Calculated properties

Within transition-state theory on rev-vdW-DF2//r2SCAN+rVV10, methoxo(methyl)bis(methylcyclopentadienyl)hafnium adsorbed on a full inhibitor layer of acetic acid (bound by AcOH + OH* → C2H3O2* + H2O; 3.4 per nm²), less one molecule per cell, on amorphous SiO2 surface with an OH density of 4.1 nm⁻² (surface cell area 1.45 nm², p = 10 Pa) (remark: not checked against measurements; one patch of a glass that a learned potential made; the slab has a lower form; with estimated vibrations) is found to have a log10 of the equilibrium fractional coverage of the molecular (non-dissociated) precursor state at 250 °C, ignoring its reactions of -6.4.